Calculated properties

At the r2SCAN, from the optical spectrum level, tetragonal Pd5InGe in #123 (wavelength: 1550, thickness: 10) shows a conduction-electron plasma energy of 5.30 eV. At the r2SCAN, from the optical spectrum level, cubic LiTiNi2 in #225 (wavelength: 295, thickness: 10) shows a conduction-electron plasma energy of 5.85 eV.